Task: estimate the DFT-r2SCAN result for BaAs₂ in #191 (on the lattice of BaSi2) (remark: doubtful).
Answer: average electron speed at the Fermi level 6.905 10⁵ m/s

Q: What does DFT (LDA) give for hcp Ir (at 15 GPa) (remark: doubtful)?
A: The average electron speed at the Fermi level is 5.750 10⁵ m/s.

Task: estimate the RPBE result for bcc Au.
Answer: average electron speed at the Fermi level 14.15 10⁵ m/s

Q: What does DFT-PBE give for GaTlTe₂ in #166 (remark: doubtful)?
A: The average electron speed at the Fermi level is 6.034 10⁵ m/s.

Task: estimate the LAK result for Bi₂GaTl in #123 (remark: doubtful).
Answer: average electron speed at the Fermi level 6.342 10⁵ m/s

Q: What does DFT-r2SCAN give for WRuC₂ in #156?
A: The average electron speed at the Fermi level is 3.288 10⁵ m/s.

Task: estimate the DFT-PBEsol result for hcp Re in P63/mmc (remark: doubtful).
Answer: average electron speed at the Fermi level 5.143 10⁵ m/s

Task: estimate the rSCAN result for CuSiSb₂ in #123 (at 2 GPa) (remark: doubtful).
Answer: average electron speed at the Fermi level 10.51 10⁵ m/s

Task: estimate the PW91 result for AlIn in #166 (remark: doubtful).
Answer: average electron speed at the Fermi level 13.64 10⁵ m/s

Q: What does DFT (LDA) give for AgAuCuBi in P3m1 (remark: doubtful)?
A: The average electron speed at the Fermi level is 8.805 10⁵ m/s.

Q: What does DFT-r2SCAN give for PtAg₃ in #221 (+1.5% biaxial strain in the (001) plane)?
A: The average electron speed at the Fermi level is 9.531 10⁵ m/s, the strain energy per atom is 1.509 meV per atom and the average in-plane stress (σ_xx + σ_yy)/2 (tensile > 0) is 1.203 GPa.

Task: estimate the DFT (LDA) result for Mn2SeTe in P-6m2 (-0.5% biaxial strain in the (11-20) plane).
Answer: average electron speed at the Fermi level 3.302 10⁵ m/s, maximum spin magnetic moment on a single atom 4.131 μ_B, strain energy per atom 0.411 meV per atom and average in-plane stress (σ_xx + σ_yy)/2 (tensile > 0) -0.592 GPa